LDA predicts that CClN [Pmmn, No. 59] (external pressure of 3 GPa) has a calculated direct band gap of 5.250 eV.